Calculated properties

unsupported (110) nanosheet comprising 3 cationic layers of t-Hf0.5Zr0.5O2 (P42/nmc), bare slab with cations ordered in alternating Hf and Zr planes, Miller indices for a 3.6 × 3.6 × 5.2 Å cell | r2SCAN+rVV10 (remark: not checked against measurements; the film left that phase as it relaxed, and what it became depends on the search) | excess energy per surface area (mean of both faces, relative to the crystal) 1.652 J/m² | energy relative to the bulk monoclinic (P21/c) phase 996.2 meV per cation | magnitude of the difference between its faces' vacuum levels 0.01 eV
freestanding (101)-oriented HfO2 thin film 8 cation layers thick, cut from the ferroelectric orthorhombic Pca2_1 phase, polar axis ∥ c, 1×2 cell (73 Å²), F⁻ added on the (+) face and O→F substitution on the (−) face, 3 each per cell | one-shot HSE06 on r2SCAN+rVV10 orbitals and geometries (remark: not checked against measurements; includes the effect of the field from its faces' net charge) | excess energy per surface area (mean of both faces, relative to the crystal and free HF and H2O at 0 K) 0.824 J/m² | energy relative to the bulk monoclinic (P21/c) phase and free HF and H2O at 0 K 305.8 meV per cation | energy change from the bare film (per pair of charges put on the faces, taking up HF and giving off H2O, negative if favorable) -3.354 eV
freestanding (011)-oriented ZrO2 thin film 8 cation layers thick, cut from the ferroelectric orthorhombic Pca2_1 phase, top and bottom surfaces each with 1 adsorbed H2O per 38 Å² cell, polar direction c | LDA on r2SCAN+rVV10 geometries (remark: not checked against measurements; includes the effect of the field from its faces' net charge; it may have no barrier to the lower form; only metastable) | excess energy per surface area (mean of both faces, relative to the crystal and free H2O at 0 K) 0.928 J/m² | energy relative to the bulk monoclinic (P21/c) phase and free H2O at 0 K 314.1 meV per cation